{"compound": "orthorhombic Sr₄As₃", "space_group": "Pbam, No. 55", "method": "r²SCAN+rVV10", "valence-band separation E_v1 − E_v2 [eV]": 0.10}
{"compound": "Sc3Zr2NbN6", "space_group": "C2/m", "method": "DFT-r2SCAN", "width of the photon-energy range with hyperbolic dispersion [eV]": 0.00, "mean imaginary dielectric constant ε₂ due to interband transitions at wavelengths of 800 to 2500 nm": 29}